OH-terminated α-Al₂O₃(0001) with a bridging-OH coverage of 15.3 per nm², reaction O-H* + Fe(iPr-amd)2 → O-Fe(iPr-amd)* + HiPr-amd (first ligand exchange; iPr-amd = N,N'-diisopropylacetamidinato), slab model with a 1.37 nm² lateral cell by r²SCAN+rVV10 (remark: crowded by its periodic images) → Bader charge on the reacting O atom in the transition state -1.52 e, Bader charge on the reacting H atom in the transition state 0.56 e, Bader charge on the reacting Fe atom in the transition state 1.36 e